DFT results

ZrPtSi2 [#26], V_Pt⁰, supercell of 32 atoms; PBEsol; average DOS within approximately ±0.4 eV of the Fermi level 0.469 states/eV per atom
beta-MoB2 [R-3m], neutral Mo vacancy, 24-atom cell; r2SCAN; average DOS within approximately ±0.4 eV of the Fermi level 0.281 states/eV per atom
ordered Si2.5Ge0.5C2 [#8], Bi_Si (site 2 of 5), 1-in-15 replacement; PBE; average DOS within approximately ±0.4 eV of the Fermi level 0.150 states/eV per atom
HfZrAuGa3 [R3m], Sn substituting for Ga, 1 in 12; rev-vdW-DF2; average DOS within approximately ±0.4 eV of the Fermi level 0.552 states/eV per atom
MoN [P63/mmc], neutral Mo vacancy (site 1 of 2), 32-atom cell; PBEsol; average DOS within approximately ±0.4 eV of the Fermi level 0.397 states/eV per atom
MoPt2Si3 [#26], Al_Si (next to 2 Mo, 4 Pt and 2 Si), 1-in-12 replacement; PBEsol; average DOS within approximately ±0.4 eV of the Fermi level 0.206 states/eV per atom
Ta2NbW3 [#6]; PBE; average DOS within approximately ±0.4 eV of the Fermi level 0.687 states/eV per atom; enthalpy of mixing ΔH_mix from the Amm2 end members NbW and TaW -10.24 meV/atom
TiNiSi4 [#123], Pt_Ni, 1-in-4 replacement; r2SCAN+rVV10; average DOS within approximately ±0.4 eV of the Fermi level 0.305 states/eV per atom
Ta2NbN3 [#143], Sb_Ta (site 4 of 4), dopant: Sb, 25%; RPBE; average DOS within approximately ±0.4 eV of the Fermi level 0.300 states/eV per atom
4H-Ag [#194]; PBEsol; average DOS within approximately ±0.4 eV of the Fermi level 0.264 states/eV per atom; largest normal-mode wavenumber at the simulation cell's Brillouin-zone center 194.2 cm^-1
Ta3AlC2 MAX phase, N_C, dopant: N, 25%; LDA; average DOS within approximately ±0.4 eV of the Fermi level 0.289 states/eV per atom
NbW3S8 [#187]; revPBE; average DOS within approximately ±0.4 eV of the Fermi level 0.186 states/eV per atom